formula; space group; system; method; result
ZnZr2N3; R3m; V_Zn^{0}; r2SCAN; total magnetic moment change ΔM upon vacancy formation 0.00 Bohr magnetons
KMg2Al2SbTe4; C2; -; the study of doping limits (r2SCAN+rVV10, against HSE06's band edges); "E_pin(p-type) − E_VBM 1.09 eV; n-type doping limit (E_CBM − E_F) 0.80 eV; minimum of the electron and hole doping limits 0.80 eV"